Relaxed structures from a DFT study of Ni on S's site in free-standing monolayer 1T-SnS2

They can include metastable forms and reference structures, such as a clean host or a free molecule. Learned potentials proposed many of the starting structures, and made any amorphous part.

A slab (NiS71Sn36, charge -1, net moment 1 μB), relaxed in r2SCAN+rVV10:
108
Lattice="21.931 0 0 -10.9655 18.9928 0 0 0 19" pbc="T T F"
S 1.955 0.833 7.667
S -0.131 4.441 7.668
S 3.839 4.327 7.883
S 5.521 1.041 8.166
S -1.887 7.434 8.159
S 1.834 7.425 8.167
S 14.598 10.539 8.248
S -3.664 10.564 8.217
S 0.002 10.583 8.225
S -5.476 13.703 8.217
S -1.81 13.727 8.248
S -7.298 16.808 8.157
S -3.626 16.869 8.224
S 20.049 1.024 8.296
S 9.158 1.055 8.29
S 12.811 1.055 8.35
S 7.307 4.206 8.255
S 10.965 4.206 8.323
S 5.468 7.392 8.255
S 9.122 7.377 8.292
S 12.776 7.367 8.299
S 16.425 7.363 8.264
S 10.94 10.547 8.298
S 3.665 10.569 8.29
S 7.297 10.559 8.322
S 1.853 13.737 8.302
S 5.491 13.733 8.35
S 12.762 13.709 8.263
S 9.135 13.755 8.35
S 0.03 16.895 8.301
S 16.462 1.061 8.385
Sn 1.768 3.132 8.368
S 14.651 4.2 8.351
S 18.371 4.163 8.391
S 3.678 16.896 8.358
S 7.321 16.892 8.385
S 10.963 16.996 8.389
Sn -0.051 6.31 9.523
Sn -7.353 18.959 9.522
Sn 5.399 3.116 9.627
Sn 3.571 6.284 9.627
Sn -3.65 6.319 9.718
Sn 7.27 6.308 9.714
Sn -1.833 9.496 9.673
Sn 1.81 9.503 9.701
Sn 12.78 9.489 9.741
Sn 16.445 9.495 9.698
Sn -3.658 12.66 9.692
Sn 0.004 12.667 9.723
Sn 14.617 12.66 9.697
Sn -9.146 15.84 9.716
Sn -5.486 15.823 9.672
Sn -1.821 15.828 9.722
Sn -3.658 18.974 9.7
Sn 10.977 0.002 9.785
Sn 14.656 0.014 9.84
Sn 18.345 0.041 9.841
Sn 9.109 3.154 9.762
Sn 12.81 3.163 9.806
Sn 16.528 3.165 9.846
Sn 10.947 6.319 9.766
Sn 14.623 6.319 9.77
Sn 5.458 9.478 9.762
Sn 9.119 9.487 9.765
Sn 3.662 12.671 9.785
Sn 7.317 12.678 9.806
Sn 10.956 12.671 9.769
Sn 1.846 15.838 9.788
Sn 5.513 15.851 9.84
Sn 9.178 15.898 9.844
Sn 0.074 0.221 9.893
Sn -1.601 3.12 9.894
Ni 1.154 2.774 10.665
S 3.333 2.092 10.88
S 1.651 5.001 10.878
S 5.347 5.198 11.096
S 0.004 8.407 11.088
S -3.667 8.473 11.149
S -7.289 14.747 11.147
S -5.51 17.958 11.087
S 7.204 2.102 11.162
S 10.927 2.113 11.249
S 9.075 5.265 11.215
S 12.77 5.288 11.248
S 16.455 5.315 11.25
S -1.793 5.479 11.173
S 3.595 8.353 11.163
S 7.27 8.393 11.215
S 10.946 8.431 11.223
S 14.616 8.454 11.197
S -5.483 11.608 11.158
S -1.833 11.6 11.159
S 1.816 11.596 11.202
S 5.465 11.573 11.249
S 9.136 11.582 11.247
S 12.801 11.598 11.196
S -3.664 14.771 11.158
S -0.01 14.767 11.208
S 11.003 14.76 11.248
S -8.946 17.868 11.171
S -1.843 17.933 11.201
S 14.623 2.134 11.293
S 18.315 2.118 11.333
S 3.654 14.766 11.268
S 7.333 14.764 11.292
S 1.821 17.939 11.268
S 5.506 17.951 11.302
S 9.167 17.97 11.332

A slab (NiS71Sn36, charge -1, net moment 1 μB), relaxed in HSE06:
108
Lattice="21.9573 0 0 -10.9787 19.0156 0 0 0 19" pbc="T T F"
S 1.991 0.879 7.673
S -0.078 4.457 7.666
S 3.871 4.347 7.887
S 5.528 1.05 8.171
S 7.331 4.218 8.247
S -1.887 7.439 8.153
S 1.844 7.431 8.169
S 5.49 7.41 8.245
S -3.664 10.577 8.201
S 0.007 10.595 8.21
S 14.619 10.554 8.237
S -5.481 13.724 8.201
S -1.81 13.745 8.229
S -7.31 16.834 8.155
S -3.629 16.894 8.211
S 20.028 0.997 8.318
S 9.168 1.061 8.284
S 12.82 1.058 8.348
S 10.985 4.215 8.319
S 9.144 7.392 8.284
S 12.799 7.378 8.294
S 16.454 7.367 8.266
S 3.673 10.579 8.283
S 7.313 10.576 8.318
S 10.959 10.565 8.294
S 5.496 13.742 8.348
S 12.777 13.737 8.266
S 1.856 13.751 8.29
S 0.029 16.917 8.29
S 16.46 1.058 8.395
Sn 1.81 3.163 8.37
S 14.669 4.205 8.355
S 18.394 4.162 8.418
S 9.147 13.771 8.355
S 3.678 16.913 8.356
S 7.317 16.895 8.395
S 10.972 17.02 8.42
Sn -0.052 6.309 9.508
Sn -7.37 18.987 9.513
Sn 5.432 3.126 9.609
Sn 3.595 6.311 9.605
Sn -1.831 9.507 9.645
Sn -5.491 15.846 9.645
Sn 9.128 3.161 9.742
Sn -3.647 6.334 9.718
Sn 7.292 6.323 9.691
Sn 10.968 6.332 9.746
Sn -5.487 9.511 9.67
Sn 1.814 9.515 9.678
Sn 5.472 9.494 9.741
Sn 9.138 9.502 9.745
Sn 12.801 9.504 9.719
Sn -7.316 12.678 9.67
Sn -3.66 12.677 9.657
Sn 0.003 12.681 9.691
Sn -1.824 15.847 9.691
Sn -9.147 15.86 9.719
Sn -3.661 18.998 9.679
Sn 10.986 0.002 9.763
Sn 14.659 0.011 9.827
Sn 18.339 0.024 9.84
Sn 12.822 3.168 9.792
Sn 16.53 3.164 9.845
Sn 14.646 6.329 9.756
Sn 3.664 12.682 9.763
Sn 7.325 12.689 9.791
Sn 10.975 12.689 9.756
Sn 1.844 15.854 9.763
Sn 5.509 15.859 9.827
Sn 9.175 15.904 9.845
Sn 0.026 0.179 9.919
Sn -1.664 3.103 9.917
Ni 1.149 2.769 10.7
S 1.683 5.035 10.844
S 3.38 2.105 10.855
S 0.011 8.426 11.048
S 7.226 2.111 11.13
S 5.367 5.212 11.058
S 3.611 8.37 11.128
S -3.673 8.503 11.114
S -5.484 11.624 11.112
S -1.833 11.617 11.111
S -7.281 14.753 11.114
S -3.664 14.789 11.111
S -5.505 17.98 11.05
S 10.938 2.116 11.216
S 9.094 5.277 11.179
S 12.786 5.297 11.215
S 16.471 5.323 11.226
S -1.792 5.533 11.163
S 7.287 8.406 11.178
S 10.965 8.444 11.187
S 14.639 8.47 11.159
S 1.817 11.611 11.161
S 5.472 11.583 11.215
S 9.151 11.594 11.215
S 12.824 11.612 11.159
S -0.013 14.782 11.164
S 3.649 14.778 11.233
S 11.016 14.773 11.227
S -8.914 17.868 11.165
S -1.844 17.953 11.162
S 1.814 17.956 11.234
S 14.621 2.134 11.27
S 18.288 2.103 11.333
S 7.328 14.764 11.27
S 5.49 17.959 11.278
S 9.135 17.956 11.334

A slab (NiS71Sn36, charge -2, net moment 2 μB), relaxed in r2SCAN+rVV10:
108
Lattice="21.931 0 0 -10.9655 18.9928 0 0 0 19" pbc="T T F"
S 19.98 0.984 7.938
S 1.95 0.993 7.956
S 0.007 4.358 7.957
S 5.512 1.054 8.092
S 9.148 1.054 8.087
S 12.781 1.054 8.085
S 16.416 1.054 8.085
S 3.646 4.216 8.14
S 7.299 4.223 8.117
S 10.965 4.222 8.102
S 14.631 4.223 8.114
S 18.276 4.221 8.124
S -1.841 7.413 8.091
S 1.841 7.413 8.093
S 5.479 7.376 8.117
S 9.133 7.383 8.111
S 12.798 7.384 8.11
S 16.452 7.376 8.116
S -3.66 10.561 8.089
S -0.001 10.566 8.073
S 3.659 10.561 8.087
S 7.311 10.551 8.103
S 10.966 10.558 8.11
S 14.619 10.551 8.104
S -5.477 13.709 8.088
S -1.83 13.716 8.073
S 1.828 13.715 8.072
S 5.475 13.708 8.086
S 9.145 13.725 8.114
S 12.786 13.726 8.116
S -7.294 16.858 8.091
S -3.643 16.875 8.072
S -0.001 16.884 8.071
S 3.64 16.874 8.069
S 7.293 16.855 8.085
S 10.965 16.882 8.122
Sn 3.643 0.008 9.547
Sn 10.965 0 9.547
Sn 18.287 0.007 9.537
Sn -0.001 0.065 9.461
Sn -1.772 3.132 9.464
Sn 1.769 3.133 9.505
Sn 0 6.317 9.547
Sn -3.655 12.662 9.549
Sn 0 12.66 9.534
Sn 3.655 12.662 9.547
Sn -1.83 15.828 9.534
Sn 1.828 15.828 9.532
Sn 5.481 15.831 9.548
Sn 3.657 18.989 9.548
Sn 5.467 3.144 9.598
Sn 16.464 3.142 9.591
Sn 9.134 3.16 9.566
Sn 12.797 3.16 9.565
Sn -3.627 6.327 9.595
Sn 3.628 6.328 9.598
Sn 7.297 6.324 9.582
Sn 10.966 6.33 9.572
Sn 14.634 6.323 9.58
Sn -5.477 9.496 9.568
Sn -1.824 9.495 9.552
Sn 1.824 9.495 9.553
Sn 5.476 9.496 9.567
Sn 9.137 9.497 9.572
Sn 12.794 9.497 9.572
Sn -7.308 12.668 9.568
Sn 7.307 12.668 9.565
Sn 10.965 12.678 9.58
Sn -5.482 15.832 9.552
Sn -9.127 15.854 9.594
Sn 9.125 15.853 9.591
Sn -3.658 18.99 9.552
Ni -0.019 2.098 10.913
S 18.196 2.048 11.049
S 7.338 2.114 11.036
S 10.966 2.102 11.027
S 14.596 2.113 11.032
S 9.142 5.278 11.037
S 12.791 5.278 11.036
S 16.446 5.275 11.047
S 7.315 8.444 11.037
S 10.966 8.442 11.038
S 14.616 8.442 11.037
S -3.67 8.461 11.035
S -0.001 8.466 11.01
S 3.672 8.464 11.036
S -5.476 11.611 11.029
S -1.829 11.62 11.011
S 1.829 11.62 11.011
S 5.476 11.611 11.027
S 9.139 11.604 11.036
S 12.791 11.603 11.037
S 7.3 14.75 11.032
S -7.301 14.75 11.035
S -3.645 14.765 11.011
S 0 14.773 10.999
S 3.644 14.765 11.009
S 10.964 14.771 11.047
S -5.463 17.925 11.01
S -1.815 17.932 11.01
S 1.815 17.931 11.009
S 5.463 17.926 11.004
S 9.044 17.901 11.048
S 3.742 2.048 11.062
S 5.488 5.279 11.053
S -1.815 5.37 11.053
S 1.817 5.382 11.062
S -9.051 17.903 11.052

A slab (NiS71Sn36), relaxed in r2SCAN+rVV10:
108
Lattice="21.931 0 0 -10.9655 18.9928 0 0 0 19" pbc="T T F"
S 1.832 1.045 7.921
S 20.096 1.049 7.913
S -0.002 4.24 7.924
S 0.001 10.55 8.049
S 1.832 13.716 8.05
S -3.658 16.885 8.046
S 0 16.888 8.049
S 3.659 16.885 8.043
S 5.485 1.09 8.068
S 9.136 1.066 8.069
S 12.795 1.066 8.067
S 16.448 1.09 8.063
S 7.31 4.233 8.101
S 10.964 4.23 8.09
S 14.619 4.234 8.096
S -1.858 7.376 8.071
S 1.858 7.375 8.072
S 5.493 7.382 8.101
S 9.138 7.386 8.106
S 12.79 7.387 8.104
S 16.436 7.383 8.098
S -3.663 10.548 8.071
S 3.663 10.547 8.072
S 7.317 10.546 8.09
S 10.965 10.547 8.104
S 14.613 10.546 8.089
S -5.491 13.713 8.07
S -1.831 13.716 8.05
S 5.492 13.714 8.068
S 9.147 13.706 8.095
S 12.784 13.706 8.095
S -7.336 16.862 8.066
S 7.339 16.864 8.063
S 10.968 16.893 8.15
S 3.633 4.211 8.165
S 18.295 4.215 8.158
Ni -0.002 2.106 8.889
Sn 3.596 0.034 9.462
Sn 7.297 -0.002 9.519
Sn 10.966 -0.001 9.525
Sn 14.635 -0.001 9.515
Sn 18.337 0.036 9.457
Sn 12.787 3.164 9.549
Sn 0 6.269 9.469
Sn -1.819 9.49 9.522
Sn 1.819 9.489 9.523
Sn -7.305 12.656 9.549
Sn -3.653 12.665 9.528
Sn 0 12.662 9.512
Sn 3.654 12.665 9.526
Sn 7.305 12.657 9.549
Sn -5.486 15.84 9.519
Sn -1.828 15.83 9.511
Sn 1.83 15.83 9.51
Sn 5.488 15.841 9.516
Sn 5.512 3.166 9.578
Sn 9.144 3.164 9.551
Sn 16.419 3.169 9.572
Sn 7.316 6.335 9.579
Sn 10.965 6.332 9.57
Sn 14.613 6.336 9.575
Sn -3.672 6.361 9.577
Sn 3.671 6.36 9.58
Sn -5.484 9.504 9.551
Sn 5.484 9.504 9.553
Sn 9.138 9.495 9.57
Sn 12.791 9.495 9.569
Sn 10.965 12.651 9.573
Sn -9.121 15.795 9.573
Sn 9.123 15.797 9.57
Sn 1.946 3.241 9.736
Sn 19.982 3.245 9.727
Sn 10.97 18.838 9.715
S 7.327 2.099 11.02
S 10.967 2.101 11.009
S 14.606 2.1 11.015
S 5.491 5.281 11.047
S 9.144 5.269 11.033
S 12.788 5.27 11.031
S 16.44 5.281 11.043
S -0.001 8.407 10.962
S 7.307 8.45 11.034
S 10.965 8.441 11.038
S 14.623 8.449 11.031
S -3.655 8.464 11.02
S 3.654 8.464 11.022
S -5.474 11.612 11.011
S -1.82 11.607 10.985
S 1.822 11.607 10.984
S 5.475 11.613 11.011
S 9.13 11.606 11.031
S 12.801 11.605 11.03
S -7.292 14.761 11.018
S -3.654 14.781 10.983
S 0.001 14.775 10.975
S 3.656 14.782 10.981
S 7.293 14.764 11.015
S 10.965 14.762 11.04
S -1.833 17.935 10.982
S 1.836 17.936 10.98
S -5.517 17.958 10.957
S 5.519 17.959 10.951
S 3.703 2.076 11.083
S 18.23 2.078 11.076
S -1.826 5.34 11.085
S 1.822 5.339 11.087
S -9.086 17.907 11.078
S 9.088 17.912 11.072

A slab (NiS71Sn36), relaxed in HSE06:
108
Lattice="21.9573 0 0 -10.9787 19.0156 0 0 0 19" pbc="T T F"
S 1.839 1.049 7.931
S 20.111 1.039 7.926
S 0.007 4.253 7.929
S 5.494 1.092 8.093
S 9.147 1.066 8.103
S 12.808 1.066 8.101
S 16.461 1.092 8.091
S 7.323 4.239 8.126
S 10.979 4.234 8.12
S 14.636 4.238 8.125
S -1.862 7.385 8.093
S 1.864 7.387 8.092
S 5.503 7.394 8.125
S 9.151 7.396 8.132
S 12.806 7.396 8.132
S 16.456 7.392 8.125
S -3.666 10.562 8.101
S 0 10.564 8.08
S 3.667 10.561 8.101
S 7.326 10.56 8.118
S 10.978 10.56 8.13
S 14.632 10.56 8.117
S -5.497 13.732 8.101
S -1.833 13.734 8.086
S 1.833 13.733 8.085
S 5.496 13.729 8.1
S 9.156 13.721 8.121
S 12.801 13.722 8.121
S -7.346 16.884 8.09
S -3.662 16.906 8.08
S -0.001 16.908 8.086
S 3.661 16.905 8.078
S 7.344 16.88 8.088
S 3.652 4.222 8.176
S 18.318 4.215 8.187
S 10.979 16.906 8.165
Ni -0.003 2.117 8.887
Sn 3.594 0.039 9.464
Sn 7.304 -0.001 9.536
Sn 10.978 -0.001 9.545
Sn 14.652 -0.001 9.534
Sn 18.36 0.037 9.458
Sn 0 6.269 9.462
Sn -1.821 9.499 9.535
Sn 1.821 9.499 9.535
Sn -3.658 12.68 9.544
Sn 0 12.677 9.533
Sn 3.658 12.68 9.543
Sn -1.832 15.849 9.534
Sn 1.831 15.849 9.532
Sn -5.495 15.861 9.534
Sn 5.494 15.86 9.532
Sn 5.521 3.171 9.586
Sn 9.156 3.168 9.565
Sn 12.802 3.168 9.564
Sn 16.438 3.17 9.585
Sn 7.327 6.344 9.588
Sn 10.979 6.34 9.583
Sn 14.632 6.343 9.587
Sn -3.675 6.366 9.586
Sn 3.677 6.369 9.584
Sn -5.491 9.515 9.563
Sn 5.491 9.516 9.564
Sn 9.15 9.507 9.582
Sn 12.807 9.507 9.581
Sn -7.314 12.672 9.562
Sn 7.314 12.672 9.562
Sn 10.978 12.668 9.584
Sn -9.134 15.818 9.58
Sn 9.132 15.817 9.579
Sn 1.953 3.25 9.717
Sn 20.007 3.241 9.745
Sn 10.975 18.866 9.701
S 5.531 17.982 10.947
S 7.334 2.104 11.017
S 10.979 2.105 11.011
S 14.623 2.103 11.015
S 5.496 5.288 11.038
S 9.154 5.277 11.03
S 12.804 5.277 11.028
S 16.461 5.287 11.038
S 0.001 8.408 10.95
S -3.659 8.471 11.015
S 3.66 8.472 11.016
S 7.317 8.459 11.029
S 10.979 8.452 11.034
S 14.641 8.459 11.028
S -5.483 11.626 11.009
S -1.824 11.617 10.985
S 1.824 11.618 10.985
S 5.483 11.626 11.01
S 9.142 11.62 11.027
S 12.815 11.62 11.026
S -7.305 14.783 11.013
S -3.662 14.799 10.985
S 0 14.791 10.981
S 3.662 14.799 10.984
S 7.303 14.782 11.013
S 10.977 14.782 11.032
S -5.531 17.984 10.951
S -1.838 17.958 10.986
S 1.838 17.957 10.985
S 3.702 2.083 11.065
S 18.248 2.075 11.072
S -1.823 5.346 11.074
S 1.825 5.341 11.067
S -9.105 17.938 11.06
S 9.101 17.936 11.059

A slab (NiS71Sn36, charge +2), relaxed in HSE06:
108
Lattice="21.9573 0 0 -10.9787 19.0156 0 0 0 19" pbc="T T F"
S 3.805 4.308 7.803
S 10.977 16.732 7.812
S 20.111 0.977 7.9
S 0.057 4.274 7.892
S 18.174 4.293 7.911
S 12.816 1.048 8.041
S 1.726 1.112 7.975
S 5.478 1.058 7.962
S 9.153 1.053 8.009
S 7.373 4.23 7.969
S 11.008 4.22 8.027
S 1.843 7.397 8.002
S 5.535 7.423 7.972
S 9.185 7.389 8.006
S 12.836 7.377 8.039
S 11 10.533 8.008
S 14.655 10.538 8.028
S -3.652 10.559 8.037
S 0.001 10.562 8.028
S 3.674 10.562 8.016
S 7.337 10.553 8.009
S -5.488 13.728 8.009
S -1.829 13.731 8.021
S 1.834 13.73 8.021
S 5.498 13.721 8.021
S 9.145 13.678 7.978
S 12.828 13.682 7.973
S -7.33 16.908 7.965
S -3.664 16.902 8.001
S 0.001 16.899 8.023
S 3.661 16.9 8.034
S 7.322 16.887 8.011
S 16.473 1.045 8.066
S 14.659 4.208 8.074
S -1.821 7.391 8.06
S 16.49 7.381 8.073
Sn 20.074 3.198 8.916
Sn 2.062 3.314 9.138
Sn 10.967 18.739 9.147
Sn 5.572 3.171 9.386
Sn 7.36 6.345 9.436
Sn 3.724 6.406 9.399
Sn 10.991 12.634 9.44
Sn -5.473 15.834 9.446
Sn 9.121 15.754 9.408
Sn 12.845 15.771 9.392
Sn -7.292 18.998 9.416
Sn -3.643 19.003 9.445
Sn 16.428 3.14 9.55
Sn 9.178 3.163 9.459
Sn 12.801 3.155 9.503
Sn 11 6.33 9.484
Sn 14.642 6.334 9.513
Sn -3.656 6.382 9.548
Sn 0.029 6.418 9.489
Sn -5.483 9.517 9.501
Sn -1.824 9.54 9.501
Sn 1.847 9.546 9.47
Sn 5.517 9.518 9.464
Sn 9.169 9.493 9.467
Sn 12.824 9.49 9.485
Sn 7.321 12.644 9.468
Sn -7.301 12.651 9.461
Sn -3.652 12.681 9.474
Sn 0.005 12.686 9.476
Sn 3.66 12.674 9.474
Sn -1.824 15.84 9.469
Sn 1.822 15.834 9.479
Sn 5.463 15.809 9.478
Sn 7.263 18.949 9.498
Sn -0.002 19.003 9.477
Sn 3.631 18.99 9.507
S 3.58 2.152 10.772
S 1.839 5.172 10.798
S 5.475 5.261 10.842
S 10.988 14.808 10.849
S -9.222 18.006 10.777
S 9.247 18.003 10.808
S 7.295 2.107 10.89
S 10.96 2.097 10.936
S 9.144 5.269 10.913
S 3.672 8.432 10.906
S 7.328 8.434 10.909
S 10.987 8.444 10.93
S 0.05 8.483 10.942
S -5.486 11.64 10.935
S -1.819 11.638 10.941
S 1.843 11.627 10.931
S 5.498 11.611 10.926
S 9.166 11.616 10.912
S 12.815 11.626 10.915
S -7.326 14.809 10.893
S -3.666 14.801 10.918
S -0.003 14.788 10.931
S 3.657 14.77 10.935
S 7.34 14.784 10.913
S 1.816 17.937 10.945
S 5.483 17.897 10.95
S -5.515 17.972 10.889
S -1.846 17.955 10.919
S 14.602 2.081 10.971
S 12.816 5.27 10.954
S 16.508 5.256 10.972
S 14.651 8.447 10.954
S -3.651 8.494 10.968
S 18.144 1.945 11.075
S -1.76 5.497 11.07
Ni 19.562 3.495 11.197

A slab (NiS71Sn36, charge +2, net moment 2 μB), relaxed in HSE06:
108
Lattice="21.9573 0 0 -10.9787 19.0156 0 0 0 19" pbc="T T F"
S 0.291 4.418 7.343
S 17.893 4.376 7.625
S 3.937 4.3 7.85
S -1.882 7.374 7.918
S 1.952 7.475 7.906
Sn -1.857 3.602 8.023
S 5.614 7.47 8.084
S 16.325 7.486 8.06
S -0.018 10.565 8.125
S 7.431 4.23 8.181
S 9.206 7.44 8.236
S 12.782 7.426 8.239
S -3.704 10.587 8.181
S 3.695 10.604 8.175
S 5.498 1.023 8.256
S 9.163 1.04 8.283
S 12.812 1.027 8.328
S 11.021 4.225 8.27
S 14.63 4.169 8.251
S 7.366 10.638 8.28
S 10.98 10.647 8.343
S 14.582 10.645 8.286
S -1.866 13.73 8.264
S 1.818 13.726 8.268
S -5.55 13.773 8.343
S -3.704 16.885 8.319
S -0.018 16.881 8.306
S 16.495 0.949 8.428
S 1.713 1.006 8.397
S 20.138 1.279 8.406
S 5.505 13.767 8.352
S 3.66 16.878 8.381
S 9.162 13.852 8.487
S 12.744 13.863 8.476
S -7.422 16.931 8.459
S 7.334 16.966 8.574
S 10.899 17.194 8.836
Sn 2.18 3.225 9.101
Sn 0.08 6.332 9.128
Sn 18.188 6.37 9.268
Sn 3.762 6.382 9.379
Sn -1.84 9.502 9.539
Sn 1.837 9.5 9.526
Sn 5.634 3.165 9.6
Sn 14.606 6.337 9.619
Sn 7.377 6.363 9.622
Sn 5.513 9.524 9.633
Sn 16.438 9.534 9.636
Sn 16.427 3.081 9.72
Sn 9.2 3.17 9.712
Sn 10.993 6.352 9.714
Sn 9.165 9.531 9.741
Sn 12.803 9.529 9.742
Sn -3.681 12.678 9.716
Sn -0.024 12.655 9.675
Sn 3.637 12.651 9.717
Sn -3.648 19.007 9.736
Sn 3.664 0.047 9.813
Sn 12.799 3.157 9.752
Sn 7.307 12.675 9.822
Sn 14.614 12.712 9.819
Sn -1.854 15.83 9.75
Sn 1.786 15.81 9.769
Sn -5.508 15.866 9.829
Sn -0.027 18.993 9.759
Sn 3.576 18.974 9.833
Sn 10.971 12.704 9.895
Sn 5.427 15.79 9.888
Sn -9.176 15.901 10.038
Sn 9.107 15.838 10.087
Sn 7.136 18.897 10.15
S -1.706 4.709 10.286
Ni 20.428 2.297 10.519
Sn 21.908 0.044 10.592
S 1.731 5.106 10.616
S -0.015 8.224 10.827
S 16.64 5.273 10.933
S -3.598 8.289 10.92
S 3.658 2.3 10.991
S 5.45 5.308 10.961
S 3.61 8.344 10.963
S 9.149 5.3 11.138
S 7.295 8.433 11.113
S 14.693 8.406 11.112
S -1.829 11.519 11.092
S 1.781 11.504 11.089
S 7.342 2.148 11.151
S 10.981 2.116 11.202
S 14.64 2.128 11.233
S 12.859 5.297 11.154
S 10.994 8.446 11.184
S 5.43 11.543 11.175
S -5.457 11.563 11.174
S -0.039 14.725 11.185
S 3.569 14.701 11.246
S -3.655 14.76 11.216
S -1.851 17.949 11.206
S 1.751 17.926 11.247
S -5.469 18.02 11.239
S 18.292 2.07 11.281
S 9.126 11.59 11.27
S 12.833 11.593 11.27
S -7.277 14.783 11.339
S 7.211 14.698 11.373
S 5.28 17.869 11.419
S 10.977 14.764 11.459
S -8.971 18.001 11.555
S 8.894 17.821 11.657

A slab (NiS71Sn36, charge +1, net moment 1 μB), relaxed in HSE06:
108
Lattice="21.9573 0 0 -10.9787 19.0156 0 0 0 19" pbc="T T F"
S -0.143 4.255 7.684
S 1.972 0.866 7.903
S 3.865 4.299 7.853
S 18.054 4.316 7.875
S -1.874 7.4 8.027
S 1.852 7.359 8.081
S 5.528 7.428 8.146
S 16.376 7.454 8.093
S 5.538 1.023 8.196
S 9.162 1.042 8.232
S 12.795 1.046 8.23
S 16.446 1.032 8.199
S 20.161 1.03 8.201
S 7.329 4.217 8.189
S 10.941 4.232 8.218
S 14.541 4.235 8.151
S 9.144 7.426 8.213
S 12.754 7.432 8.195
S 0.016 10.541 8.171
S -3.673 10.564 8.167
S 3.672 10.562 8.22
S 14.596 10.612 8.215
S -5.489 13.725 8.234
S -1.812 13.707 8.218
S 1.852 13.715 8.247
S -3.635 16.869 8.226
S 0.021 16.88 8.24
S 7.331 10.617 8.262
S 10.956 10.625 8.268
S 5.514 13.755 8.297
S 12.775 13.806 8.317
S -7.314 16.859 8.257
S 3.68 16.883 8.265
S 7.364 16.922 8.333
S 9.174 13.838 8.359
Sn 1.86 3.161 8.537
S 11 17.164 8.552
Sn 19.833 3.231 9.102
Sn -0.035 6.298 9.39
Sn 18.213 6.372 9.44
Sn 3.692 6.325 9.488
Sn 5.517 3.116 9.606
Sn 16.349 3.162 9.566
Sn 7.326 6.34 9.624
Sn 14.582 6.361 9.597
Sn -1.838 9.491 9.577
Sn 1.826 9.49 9.622
Sn 16.438 9.527 9.612
Sn -7.281 18.973 9.643
Sn 18.306 0.028 9.715
Sn 9.141 3.158 9.678
Sn 12.758 3.17 9.663
Sn 10.953 6.354 9.667
Sn 5.496 9.52 9.664
Sn 9.142 9.535 9.698
Sn 12.782 9.538 9.677
Sn -7.324 12.697 9.704
Sn -3.654 12.661 9.66
Sn 0.008 12.657 9.668
Sn 3.668 12.677 9.711
Sn -5.464 15.826 9.698
Sn -1.812 15.821 9.68
Sn 1.839 15.833 9.706
Sn -3.625 18.979 9.677
Sn 0.005 18.998 9.689
Sn 3.645 19.008 9.683
Sn 7.336 12.722 9.755
Sn 10.974 12.723 9.772
Sn -9.135 15.888 9.813
Sn 5.502 15.868 9.759
Sn 9.189 15.946 9.869
Sn 0.11 0.256 10.15
S 1.716 4.965 10.734
S -1.796 5.075 10.744
S 18.315 2.255 10.942
Ni 1.472 2.725 10.946
S 3.625 2.072 11.024
S 5.395 5.24 10.998
S 16.482 5.293 10.965
S -0.018 8.302 10.969
S 3.607 8.342 11.039
S -3.644 8.366 10.996
S 7.298 2.113 11.115
S 10.962 2.116 11.135
S 14.617 2.144 11.103
S 9.11 5.287 11.111
S 12.798 5.298 11.095
S 7.283 8.422 11.112
S 14.64 8.443 11.076
S 10.963 8.454 11.132
S -1.819 11.548 11.084
S -5.466 11.578 11.11
S 1.815 11.558 11.116
S -3.627 14.752 11.132
S 0.006 14.755 11.137
S -5.436 17.95 11.119
S -1.807 17.94 11.139
S 1.83 17.96 11.147
S 5.469 11.593 11.16
S 9.136 11.621 11.194
S 12.818 11.619 11.167
S -7.263 14.76 11.182
S 3.651 14.781 11.175
S 7.308 14.821 11.236
S 5.474 18.017 11.165
S 11.001 14.815 11.275
S -8.931 17.928 11.286
S 9.075 18.077 11.316
